First-principles data

amorphous InGaZnO_x (In/Ga/Zn molar ratio 5/1/3), Zn atom (bonded to 4 O; 2.18 Å from the defect) at an O vacancy (charge +2; the missing O was bonded to 3 In and 1 Zn; nearest metals Zn at 2.2 Å, In at 2.4 Å, In at 2.5 Å, In at 2.6 Å and In at 3.0 Å) | r2SCAN (remark: not checked against measurements; a learned potential made the glass; without the cell's charged background, about 0.2 eV higher per unit of positive charge; with the core hole its sign may differ) | initial-state chemical shift of the Zn 1s binding energy from its mean in the defect-free film 0.54 eV | initial-state Zn 1s core-level shift (CLS) from the same atom's binding energy in the pristine structure 0.33 eV
Nb4N3 (I4/mmm), Sn migration by the vacancy mechanism, on Nb's site, paired with a vacancy of Nb | RPBE on r²SCAN geometries (remark: not checked against measurements; the host rearranges differently round the pair and the lone vacancy) | binding energy of the solute–vacancy pair (positive values mean binding) 0.65 eV
wurtzite GaN with Mg on 16.7% of the cation sites and Hf on 16.7% of the cation sites, (0001) film at 0% biaxial strain, one quasi-random Ga32Mg8Hf8N48 cell, single domain | r²SCAN+rVV10 (remark: this method missed its lab check) | d$_{33}$,f along the film normal 6.58 pm/V
TaN (Fm$\bar{3}$m, #225), isolated [110] nanowire with a diameter of 0.42 nm, made, 4 atoms/cell, cell formula Ta$_2$N$_2$ | PBEsol on rescaled r²SCAN geometries (remark: this method missed its lab check on elements' work functions) | work function 4.12 eV
hydroxylated (0001)-oriented α-Al$_2$O$_3$ slab with 5.1 singly coordinated and 5.1 bridging OH groups per nm², surface O atom (bonded to Al, and to Hf of the adsorbate; level with the adsorbate-free surface's top heavy atom) beside the adsorbed product of the step O-H* + Hf(NEtMe)4 → O-Hf(NEtMe)3* + HNEtMe, 0.73 nm⁻² coverage | r²SCAN ΔSCF on r²SCAN+rVV10 geometries (remark: its lab check passed, but had no case like this; the product may have lower forms) | O 1s binding energy (referenced to the vacuum level of the adsorbate-free surface, calibrated to one measured line) 534.97 eV | O 1s binding energy shift relative to the substrate peak -1.55 eV | O 1s BE shift from the substrate line (initial-state part only) -1.19 eV | relaxation contribution to the O 1s chemical shift with respect to the substrate peak -0.36 eV
reaction Rh(EtCp)(chd)* → Rh(cyclo[CH2CHCHCHCHCH])(EtCp)* + H* on Rh(211) precovered with 7.9 O per nm², 1.78 nm² cell, chd: 1,3-cyclohexadiene | rev-vdW-DF2 (remark: the layer rearranges into a higher form than its reference, and a lower one may exist) | d$_{TS}$(C-H), breaking bond 1.69 angstrom | absolute value of the transition-state imaginary frequency, frozen slab 684 cm⁻¹ | Q$_{ads}$^TS (Bader, net) 0.67 e | zero-point energy correction to the forward activation energy -0.15 eV
W interstitial impurity inside a free-standing trigonal-prismatic (2H) MoS$_2$ monolayer | dielectric-dependent range-separated hybrid r²SCAN (remark: the same atoms are lower as another defect; such values missed their lab check) | (1+/0) charge transition level above the VBM 0.64 eV | (1+/0) charge transition level below the CBM 2.11 eV | charge-state transition energy E(+1/0) on the absolute vacuum scale -6.01 eV
amorphous Ga-Zn oxide (Ga:Zn = 5:1), Zn atom (bonded to 5 O; 3.79 Å from the defect) at an O vacancy holding one H (charge -1; as H on metal; the missing O was bonded to 3 Ga; nearest metals Ga at 1.6 Å, Ga at 1.7 Å, Ga at 2.1 Å, Ga at 3.2 Å and Ga at 3.6 Å) | r2SCAN (remark: such values missed their lab check; a learned potential made the glass; metals trap two of the electrons) | ⁶⁷Zn NQCC (C_Q) -9.9 MHz | quadrupolar asymmetry 0.29